Calculated properties

Task: estimate the r²SCAN+rVV10 result for a surface F atom (bonded to Ti of the adsorbate; 0.4 Å above the adsorbate-free surface's top heavy atom) beside reacted Ti(NMe2)4 (split into C6H18FN3Ti (with F from the slab, with no bond to the surface) and C2H6N (on Si)) on fluorine-passivated Si(100)-2×1 surface with a single F on every dimer atom (0.85 nm⁻² coverage) (remark: other products may be lower).
Answer: bond length F-Ti (to the adsorbate) 1.89 Å

Q: What does r²SCAN+rVV10 give for the reaction Ga(CH3)3(g) + H* → Ga(CH3)2* + CH4(g) (exchange with a surface group; the molecule's C atom bonds to the surface group's H atom, and the rest of the molecule stays on the surface) at a surface N adatom on H-covered InN(0001)-2×2 with N adatoms (1.30 nm² cell) (remark: not checked against measurements)?
A: The activation barrier (from an intermediate) is 1.79 eV, the transition-state energy (relative to the separated reactants) is -0.37 eV and the reverse barrier (from an intermediate) is 1.73 eV.

Q: What does ωB97M-V/SMD//B3LYP-D4 give for the aqueous cleavage of the Si-O bond of SiF3-OSiH3 (a cluster model of SiO2) by acid hydrolysis with H3O⁺ (1 further explicit water, etchant at 1 mol/L, associative path) (remark: this method missed its lab check; in ωB97M-V/SMD it lies below a neighboring minimum, so is no barrier from that side; with so few waters the separated reactants lie too high, so the etchant seems too reactive)?
A: The Gibbs energy of the third transition state relative to the separated reactants (Si-O breaks, 25 °C) is 76.9 kJ/mol.

Q: What does r²SCAN give for a free-standing 0.65 nm thick (0001) film of Os [P63/mmc] (3 atomic layers, with 7.7 Cl atoms/nm² adsorbed in an ordered layer on the top face, 300 K, current along [11-20]) (remark: not checked against measurements; the adsorbed atoms are so close that they probably repel and overlap)?
A: The ballistic conductance per width is 9.25 G₀/nm, the ballistic conductance per cross-sectional area is 1.11 ×10¹⁵ S/m², the ratio to the bulk's ballistic conductance per area is 0.942, the ratio to the bulk's conductivity (at the same constant relaxation time) is 0.756 and the ratio to the clean film's ballistic conductance (along the same crystal direction) is 0.749.

Task: estimate the r²SCAN+rVV10 result for the band of the wag of CH2 bonded to two C (mixed with the twist of CH2 bonded to two C; 4 modes per cell) at the reacting site after the step O-H* + Ir(EtCp)(cod) → O-Ir(cod)* + EtCpH (cod = 1,5-cyclooctadiene) on low-cristobalite SiO2(101) (single-silanol coverage: 4.9 nm⁻²) (cell covering 1.6 square nanometres) (remark: such values missed their lab check in r2SCAN+rVV10; the product may have lower forms).
Answer: harmonic wavenumber of the band's lowest mode 1316 cm-1 and harmonic wavenumber of the band's highest mode 1349 cm-1

Q: What does GGA-PBEsol give for an isolated Bi adatom at the B-type step (triangular microfacet) on Pt(111) (remark: the same calculation in r2SCAN+rVV10 missed its lab check on barriers)?
A: The hopping barrier on the upper terrace is 0.252 eV, the hopping barrier along the step's foot is 0.595 eV, the barrier for descending the step by a hop, from its upper edge is 0.589 eV, the Ehrlich-Schwoebel barrier by a hop (descent saddle less terrace saddle) is 0.377 eV, the barrier for descending the step by exchange, from its upper edge is 0.766 eV and the Ehrlich-Schwoebel barrier by exchange (descent saddle less terrace saddle) is 0.553 eV.

Task: estimate the HISS result for a Si₂Ge≡Si• defect at a HfO2/SiO2 dielectric on Si0.75Ge0.25(001) pseudomorphic to Si (0.4 Å into the Si0.75Ge0.25 from interface 1, the upper (001) face of Si0.75Ge0.25 against SiO2, total charge 0, reaction: Si• + HCl → Si-Cl + H) (remark: one path at one site in one model; the released atom ends up bonded, not free; an end point may not be fully relaxed; not checked against measurements).
Answer: energy of the initial state relative to the neutral dangling bond alone and HCl in the gas -0.48 eV and energy of the transition state relative to the neutral dangling bond alone and HCl in the gas 0.95 eV

Q: What does r²SCAN with semicore states give for an In atom (bonded to 6 O at 2.12 to 2.27 Å) in amorphous In-Zn-O with In:Zn = 1:1 (quenched structure 6, no defects) (remark: such values missed their lab check, which had only other elements; a learned potential made the glass)?
A: The quadrupole coupling C_Q of ¹¹⁵In is 108 MHz.

Q: What does r²SCAN give for Mn in place of Ru at the Σ = 9 (221) symmetric tilt grain boundary (tilt axis [1-10]) in CsCl-type RuAl (Ru substitutional site, 1.3 Å off the boundary plane, 1 solute/0.80 nm²) (remark: not checked against measurements)?
A: The segregation energy from a substitutional site in bulk RuAl (negative if bound) is -0.25 eV.

Task: estimate the ωB97X-D3(BJ) result for gaseous YH(NMe2)2⁺ (doublet, cation of: bis(dimethylamido)hydridoyttrium).
Answer: Y-H distance (center to ligand) 1.958 Å, shortest Y-N distance (center to ligand) 2.051 Å, longest Y-N distance (center to ligand) 2.371 Å, smallest H-Y-N angle 104 degrees, largest H-Y-N angle 117 degrees and N-Y-N angle 101 degrees

Q: What does RPBE give for TaSi2 [P6222] (C40 structure, in tension along [0001], other stresses relaxed)?
A: The true tensile stress (at 15% tensile strain) is 32.0 GPa.

Q: What does r²SCAN give for a Ga atom (bonded to 4 O; 3.47 Å from the defect) at interstitial H (charge -1; as H on metal; nearest metals Ga at 1.6 Å, Ga at 2.9 Å, In at 3.4 Å, In at 3.4 Å and Ga at 3.5 Å) in amorphous In-Ga-O with In:Ga = 1:5 (remark: such values missed their lab check; a learned potential made the glass; usually not the lowest form at this charge)?
A: The quadrupole coupling C_Q of ⁷¹Ga is -16.2 MHz and the field-gradient asymmetry η is 0.75.